r2SCAN predicts that Cu-site Zn at the energy barrier top for 1/2[11̄0] shear on (110) in Cu (Fm3̄m) (remark: not checked against measurements) has a segregation energy at the site closest to the fault plane (negative = bound) of -0.050 eV. r2SCAN gives an In atom (neighbours O at 2.04, 2.12, 2.12 and 2.31 Å; H at 1.87 Å; nearest metal Zn at 3.19 Å; 1.87 Å from the defect) at an O vacancy holding one H (charge +1; as H on metal; the missing O was bonded to 3 In and 1 Zn; nearest metals In at 2.0 Å, In at 2.2 Å, Zn at 2.3 Å, In at 2.4 Å and Zn at 3.2 Å) in amorphous phase of In-Ga-Zn-O with 4:1:1 cation stoichiometry (remark: not checked against measurements; a learned potential made the glass; without the cell's charged background, about 0.2 eV higher per unit of positive charge; with the core hole its sign may differ) an initial-state indium 1s core-electron binding energy minus its mean value in the film without defects of 0.37 eV and a ΔE_B(In 1s, initial state) with respect to the same site in the defect-free cell of 0.46 eV. HSE06 ΔSCF on r2SCAN geometries gives a Ga atom (with a share of the trapped electrons; neighbours O at 1.91, 1.92 and 1.92 Å; nearest metal Zn at 2.51 Å; 1.6 Å from the defect) at an O vacancy (charge 0; the missing O was bonded to 1 Ga and 3 Zn; nearest metals Ga at 1.6 Å, Zn at 1.7 Å, Zn at 2.5 Å, Zn at 2.6 Å and Zn at 3.7 Å) in amorphous InGaZnO₄ with a low mass density of 5.24 g cm⁻³ (remark: not checked against measurements; a learned potential made the glass) a Ga 2p chemical shift in binding energy, referenced to the average of all Ga sites in the defect-free film of -0.47 eV. r2SCAN gives Pca2₁ HfO₂ (0% biaxially strained (101) film, homogeneous polarization reversal along the T-phase path) (remark: the same calculation in r2SCAN+rVV10 missed its lab check; real films switch at far lower fields) an intrinsic coercive field from the maximum slope of the switching path, forward of 19.9 MV/cm and an intrinsic coercive field for backward switching, from the steepest slope of the energy path of 19.7 MV/cm. transition-state theory on rev-vdW-DF2//r2SCAN+rVV10 predicts that the reaction O-H* + MoO2Cl2 → O-MoO2Cl* + HCl at a full inhibitor layer of acetic acid (bound by AcOH + OH* → C2H3O2* + H2O; 3.4 per nm²) on a-SiO₂ with a surface OH coverage of 4.1 per nm² (1.45 nm² supercell, gas pressure 10 Pa) (remark: not checked against measurements; one patch of a glass that a learned potential made; the slab has a lower form; with estimated vibrations) has a log10 of the net rate per site in s⁻¹ at 250 °C, ignoring competing reactions of -8.2, a log10 of the net rate per site in s⁻¹ at 400 °C, ignoring competing reactions of -6.5 and a log10 of the net rate per site in s⁻¹ at 550 °C, ignoring competing reactions of -5.4. r2SCAN-D4//ωB97X-D3(BJ) predicts that the As⁺ + N + 2e⁻ channel of gas-phase AsN electron ionization (parent molecule: arsenic mononitride) (remark: an atom's spin-orbit lowering may be too small) has a reaction threshold energy from thermochemistry at 0 K of 14.58 eV. HSE06 on r2SCAN+rVV10 geometries gives an unsupported (101) nanosheet comprising 8 cationic layers of orthorhombic Pca21-ZrO₂ (polar c axis, -3% in-plane biaxial strain, unpassivated, face labels refer to the polarization before relaxation) (remark: not checked against measurements; the film left that phase as it relaxed, and what it became depends on the search; the k-mesh can miss a band edge) an ionization energy at the positive polar face of 6.80 eV, an ionization energy of the negative polar surface of 6.80 eV, an electron affinity (positive polarization face) of 2.31 eV, a P− surface electron affinity of 2.31 eV and a computed energy band gap (counting any surface states) of 4.5 eV. r2SCAN predicts that an additional zinc atom in the amorphous Ta₅₀Si₂₀N₃₀ matrix (inserted into the largest voids, then relaxed, average over sites) (remark: not checked against measurements; a learned potential made the glass) has an E_sol vs. bulk Zn of 0.84 eV. r2SCAN+SOC + Boltzmann transport with a constant mean free path gives Y₃Au₂ (P4/mbm) (structure optimized with r2SCAN) (remark: not checked against measurements) a three-axis-averaged transverse orbital Δρ/ρ(0) at Bℓ = 100 T nm (ℓ the mean free path) of 3.3 %, a three-axis-averaged transverse orbital Δρ/ρ(0) at Bℓ = 1000 T nm (ℓ the mean free path) of 110 %, a longitudinal orbital magnetoresistance Δρ/ρ at Bℓ = 100 T nm, averaged over three axes of 1.3 % and a longitudinal orbital magnetoresistance Δρ/ρ at Bℓ = 1000 T nm, averaged over three axes of 26 %. transition-state theory on optB88-vdW//r2SCAN+rVV10 predicts that tricarbonyl(trimethylenemethane)ruthenium adsorbed on a full inhibitor layer of 1,3-dimethylimidazol-2-ylidene (bound by IMe → C5H7N2* + ½ H2; 3.8 per nm²), less one molecule per cell, on clean (0001) surface of ruthenium (1.57 nm² of surface per supercell) (remark: not checked against measurements; the adsorbed precursor has a lower state, perhaps behind a barrier; with estimated vibrations) has an Arrhenius activation energy for molecular desorption (250 °C) of 0.86 eV, a log10(k_des/s⁻¹) for molecular desorption at 150 °C of 7.3, a log10(k_des/s⁻¹) for molecular desorption at 250 °C of 9.2 and a log10(k_des/s⁻¹) for molecular desorption at 350 °C of 10.6. transition-state theory on r2SCAN+rVV10 gives the reaction N-H* + AlMe3 → N-AlMe2* + CH4 (first ligand exchange) on AlN(10-10), with one NH2 on each top Al and one H on each top N (0.93 nm² cell) (remark: this method missed its lab check on barriers; a higher saddle may lie on the way; other bonds change too) a log10 k (s⁻¹) for barrier crossing from the adsorbed state, 100 °C of -1.1, a log10 k (s⁻¹) for barrier crossing from the adsorbed state, 200 °C of 1.7, a log10 k (s⁻¹) for barrier crossing from the adsorbed state, 300 °C of 3.6 and a log10 k (s⁻¹) for barrier crossing from the adsorbed state, 400 °C of 4.9. r2SCAN molecular dynamics gives one impact of a neutral 25 eV H atom on MoS₂ monolayer (incident along the normal, aimed at a point 0.1 Å from the highest Mo atom, on a line that passes 1.77 Å from S at the top and 1.80 Å from S at the top, slab at 0 K, depths below the host's highest atom, negative above it) (remark: one trajectory, not a mean) a change in potential energy ΔU at t = 5.2 fs of 24.51 eV, a change in potential energy ΔU at t = 6.3 fs of 1.61 eV, a change in potential energy ΔU at t = 7.3 fs of 0.15 eV, a change in potential energy ΔU at t = 8.2 fs of -0.04 eV, a change in potential energy ΔU at t = 10 fs of 0.00 eV and a change in potential energy ΔU at t = 11 fs of 0.06 eV. HSE06 predicts that Al replacing Hf in the TaN(001)/m-HfO₂(001)/TaN(001) MIM stack (3.2 Å from the electrode's outer plane at interface 1, in the monoclinic HfO2, at a site bonded to 1 N + 6 O, 7.5×10¹³ per cm²) (remark: one site in one model; the defect moves or rebonds away from this site; includes another atom's leaving its site; includes a wider rearrangement of the stack; only its sign was checked against measurements) has an electron injection barrier shift (positive = EWF increase) of 0.10 eV. r2SCAN gives a Zn atom (bonded to 4 O; 3.22 Å from the defect) at interstitial H (charge -1; as H on metal; nearest metals Zn at 1.7 Å, In at 1.9 Å, Zn at 2.5 Å, Zn at 3.2 Å and In at 3.3 Å) in amorphous oxide of In and Zn in the atomic ratio 1:1 (remark: such values missed their lab check; a learned potential made the glass; usually not the lowest form at this charge) a C_Q(⁶⁷Zn) of 31.7 MHz and an asymmetry parameter of the nuclear quadrupole interaction of 0.20. transition-state theory on rev-vdW-DF2//r2SCAN+rVV10 predicts that the reaction Me* + H* → CH4 (ligand's removal by adsorbed hydrogen; following CH4 → Me* + H*) on clean molybdenum (110) surface (slab model with a 1.12 nm² lateral cell) (remark: not checked against measurements; a higher saddle may lie on the way) has a common logarithm of the reaction rate constant over the barrier (s⁻¹) at T = 100 °C of -6.2, a common logarithm of the reaction rate constant over the barrier (s⁻¹) at T = 200 °C of -1.9, a common logarithm of the reaction rate constant over the barrier (s⁻¹) at T = 300 °C of 0.9 and a common logarithm of the reaction rate constant over the barrier (s⁻¹) at T = 400 °C of 2.8. rev-vdW-DF2//r2SCAN+rVV10 gives the removal of one surface atom as SiF(g) on Cl-passivated Si(111) (one Cl per top Si atom) in which 7.8 Cl/nm² have been swapped for F (periodic surface cell, 1.15 nm² in area) (remark: not checked against measurements; an upper bound) an energy of removal at the most favourable site found, using surface ligands where any are needed of 5.43 eV. r2SCAN+rVV10 gives the reaction N-H* + HfCp(NMe2)3 → N-Hf(NMe2)3* + CpH (first ligand exchange) on β-Si3N4(0001) with 6.0 NH2 and 6.0 NH per nm² (1.50 nm² cell) a net Bader charge of the reacting N atom at the saddle point of -1.73 e, a net Bader charge of the reacting H atom at the saddle point of 0.31 e and a net Bader charge of the reacting Hf atom at the saddle point of 2.42 e. PW6B95-D3(BJ)//ωB97X-D3(BJ) gives the product complex of the gas-phase ligand exchange RuCl2(CO)3 + BH3 → RuHCl(CO)3 + BH2Cl (singlet) (remark: not checked against measurements) a relative enthalpy ΔH at 298 K (isolated reactants taken as zero) of -171.6 kJ mol⁻¹. r2SCAN+rVV10 gives the reaction EtOH → C2H5O* + H* (by C-H scission, on the surface's metal atoms; EtOH = ethanol) on pristine (100) surface of TiN (1.16 nm² of surface per supercell) a net Bader charge of the reacting C atom at the TS of -0.25 e and a net Bader charge of the reacting H atom at the TS of -0.21 e. CCSD(T)//ωB97X-D3(BJ) gives the BH + NH₃ dissociation channel of the isolated BH(NH₃) molecule (remark: not checked against measurements; a ground state's spin is unsure; spin-contaminated) a bond strength (BDE, 0 K) of 0.52 eV. RPBE//rev-vdW-DF2 gives Hacac adsorbed on Ir(111) (Hacac: acetylacetone (enol)) (remark: the same calculation in rev-vdW-DF2 missed its lab check) a ΔE_ads (negative for stable adsorption) of 0.29 eV and an E_f [CH₄(g)/H₂O(g)/H₂(g) reference] of 6.40 eV. PBEsol gives orthorhombic antipolar Hf₀.₅Zr₀.₅O₂ (space group No. 61, Pbca) containing magnesium on 3.12% of its cation sites and charge-balancing oxygen vacancies on 1.56% of its O sites (on a (001) polar-phase template at 0% epitaxial strain, in its own energetically favored orientation, one Zr₁₆Hf₁₅MgO₆₃ quasirandom configuration) (remark: not checked against measurements) an energy relative to the polar orthorhombic Pca2_1 film of -9.6 meV per formula unit. HSE06 gives Ge on S's site in 1T-HfS2 (P-3m1) a nearest-neighbour distance d_NN of Ge (neighbour: S), charge +4 of 2.40 Å, a Ge displacement from the ideal lattice site, charge state +4 of 1.62 Å, a nearest-neighbour distance d_NN of Ge (neighbour: Hf), charge 0 of 2.78 Å, a Ge displacement from the ideal lattice site, charge state 0 of 0.33 Å, a nearest-neighbour distance d_NN of Ge (neighbour: Hf), charge -1 of 2.63 Å and a Ge displacement from the ideal lattice site, charge state -1 of 0.36 Å. PBEsol predicts that a coherently strained Mg film on bare cubic TaN(100) (remark: the same calculation in r2SCAN+rVV10 missed its lab check on wetting; depends on the slab's thickness, as the crystal is unstable; a soft, vacancy-free slab, unlike the real crystal; the slab's layers can slide, which moves energies by 0.2 eV) has an energy per atom to add ML 1, referenced to strain-free bulk metal (negative if wetting) of -0.21 eV, a per-atom energy of added monolayer 2 with the unstrained bulk metal as zero of 0.02 eV, an excess surface energy of the monolayer-covered substrate over the bare substrate, bulk-metal reference of -0.35 J m⁻² and a first-layer binding energy per atom with respect to isolated gas-phase atoms (positive if bound) of 1.93 eV. PBE0-D3(BJ)/SMD//B3LYP-D4 predicts that the breaking of the Si-N bond of the SiN_x model cluster SiF₃-N(SiH₃)₂ by the HF/H₃O⁺ pair in water (explicit solvation by 3 extra waters, 1 molar etchant in preassociated form, associative channel) (remark: this method missed its lab check; the change with temperature is unreliable; ωB97M-V's Si-N barriers are far below those from measured etch rates) has a log10 k (Eyring, per bond, k in s⁻¹, 80 °C, 1 M preassociated etchant) of 3.3. r2SCAN gives V_O near the a-Al₂O₃/a-SiO₂ interface (0.5 Å from interface 2 in a-Al₂O₃, coordinated by 3 Al) (remark: one site in one model; a metastable level in HSE06; includes a wider rearrangement of the stack; not converged with the cell's size; the same calculation in HSE06 missed its lab check) a (+1/0) charge transition level above the VBM of amorphous Al₂O₃ of 2.12 eV. HSE06 predicts that interstitial Ta in α-quartz GeO2 (P3121) (remark: a lower state may be missing; spin-orbit coupling matters here, and is left out; less sure for a partly filled d or f shell; a charge may not be stable; the host's gap may be too narrow; the guest may have taken a host atom's site; this method missed its lab check) has a (+3/+4) CTL above the VBM of 1.14 eV and a (+3/+4) CTL below the CBM of 4.71 eV.